DFT results

When the gas-phase reaction TiCp(OtBu)3 → TiCp(OH)(OtBu)2 + Me2C=CH2 is calculated with ωB97M-V//PBE0-D3(BJ) (remark: not checked against measurements), the enthalpy of activation at 298 K (one step) is 227.9 kJ mol⁻¹, the single-step Gibbs free energy barrier at 298 K and 1 bar is 226 kJ mol⁻¹, the single-step Gibbs free energy barrier at 500 K and 1 bar is 224 kJ mol⁻¹ and the single-step Gibbs free energy barrier at 700 K and 1 bar is 221 kJ mol⁻¹.